Simulation summary

InGaZnO₄ in a low-density amorphous state at 4.75 g/cm³, O atom (bonded to 2 In and 1 Ga at 1.89 to 2.09 Å), non-defective cell, melt-quench realization 6; LAK on r2SCAN geometries (remark: such values missed their lab check; a learned potential made the glass); C_Q(¹⁷O) 3.63 MHz